Computed values

orthorhombic GaInSTe in Ima2
functional: MS1
remark: doubtful: the cell and its end members may not have kept one structure
enthalpy of mixing ΔH_mix from the I4/mcm end members InGaTe2 and InGaS2: 19.23 meV/atom